Computed values

As on S's site in free-standing monolayer 1T-SnS2 was studied in r2SCAN+rVV10 (remark: a lower bound, as the guest's own compounds aren't counted; not checked against measurements), where its ΔH_f(q = 0), Sn-rich, As referenced to its elemental solid equals 1.60 eV and its ΔH_f(q = 0), S-rich, As referenced to its elemental solid equals 2.29 eV.
Within r2SCAN+rVV10, an adatom of O on free-standing monolayer WS2 (2H) under 2% biaxial compression (remark: not checked against measurements) is found to have an E_form (neutral, from O₂ gas) of -0.39 eV.